TiAlN2 in I41/amd, Sb migration by the vacancy mechanism, an ordered alloy, on N's site, paired with a vacancy of N by optB86b-vdW on r2SCAN geometries (remark: not checked against measurements; activation energies built on it missed their lab check) → migration barrier (within the (001) plane) 3.45 eV, upper bound on the migration barrier (in all three dimensions) 3.64 eV, top of the highest hop in which the guest moves (above the lowest guest-vacancy pair) 2.43 eV
ruthenium monosilicide in Pm-3m, Pd diffusing by the vacancy mechanism, substitutional on the Ru site, paired with V_Ru by PBEsol on r2SCAN geometries (remark: not checked against measurements; an upper bound; activation energies built on it missed their lab check) → migration barrier (in all three dimensions) 3.88 eV, top of the highest hop in which the guest moves (above the lowest guest-vacancy pair) 2.32 eV
diffusion of the interstitial N along the coincidence interface of IrAl(110) with O-terminated α-quartz SiO2(0001), 10:6 supercell match, relative rotation 0°, with the strain (1.4% and -0.6%) applied to SiO2 by DFT (r2SCAN) (remark: this method missed its lab check; an idealized interface) → migration barrier (along [001]) 2.21 eV, migration barrier (along [1-10]) 2.08 eV, migration barrier in the easiest direction minus the bulk's 1.60 eV, migration barrier in the easiest direction minus the bulk's, plus the segregation energy -1.96 eV
WSi2 in I4/mmm, Fe migration by the interstitial mechanism by DFT (r2SCAN) (remark: not checked against measurements; a lower path may be missing) → migration barrier (along [001]) 3.21 eV, migration barrier (in all three dimensions) 3.29 eV
diffusion of the pair of substitutional S and a vacancy on Ru sites along the coincidence interface of RuAl(110) with Si-terminated 3C-SiC(111), 13:20 supercell match, relative rotation 16.1°, with the strain (0.8% and -1.3%) applied to SiC by RPBE (remark: the same calculation in r2SCAN missed its lab check; an idealized interface) → migration barrier (along [001]) 3.36 eV, migration barrier (along [1-10]) 3.36 eV
Nb4N3 in I4/mmm, Re(i) diffusion by RPBE on r2SCAN geometries (remark: not checked against measurements; a lower path may be missing) → migration barrier (within the (001) plane) 2.32 eV, migration barrier (in all three dimensions) 2.75 eV, solution energy at the highest saddle (against bulk Re) 9.32 eV
hexagonal La2O3 in P-3m1, B migration by the interstitial mechanism, path: the lowest for long-range travel within one plane, charge -1 by DFT (r2SCAN) (remark: a change of spin could lower the barrier; not checked against measurements) → migration barrier 1.57 eV
diffusion of the pair of substitutional Al and a vacancy on Si sites along the (114)[1-10] symmetric tilt grain boundary in C11b MoSi2 by DFT (r2SCAN) (remark: not checked against measurements) → migration barrier (along [1-10]) 2.09 eV, migration barrier (along [22-1]) 3.46 eV, migration barrier in the easiest direction minus the bulk's 1.49 eV, migration barrier in the easiest direction minus the bulk's, plus the segregation energy -0.93 eV
purple plague in Fm-3m, Be diffusing by the vacancy mechanism, substitutional on the Al site, paired with V_Al by PBEsol on r2SCAN geometries (remark: not checked against measurements; activation energies built on it missed their lab check) → migration barrier (in all three dimensions) 1.11 eV, top of the highest hop in which the guest moves (above the lowest guest-vacancy pair) 1.11 eV
diffusion of the pair of substitutional S and a vacancy on Si sites along the coincidence interface of tetragonal WSi2(110) with N-terminated TiN(111), matched at 4:9 surface cells, rotated by 0.2°, TiN strained by 1.2% and 0.4% by DFT (PBEsol) (remark: the same calculation in r2SCAN missed its lab check; an idealized interface) → migration barrier (along [-111]) 2.21 eV, migration barrier (in the plane, perpendicular to [-111]) 2.21 eV, migration barrier in the easiest direction minus the bulk's 0.99 eV, migration barrier in the easiest direction minus the bulk's, plus the segregation energy -0.59 eV
OsAl in Pm-3m, Os diffusion via vacancies, diffusion of the material's own atoms by PBEsol on r2SCAN geometries (remark: not checked against measurements; an upper bound; activation energies built on it missed their lab check) → migration barrier (in all three dimensions) 2.98 eV
diffusion of the pair of substitutional Mn and a vacancy on Si sites in bulk MnP-type NiSi by DFT (r2SCAN) (remark: not checked against measurements) → migration barrier 1.29 eV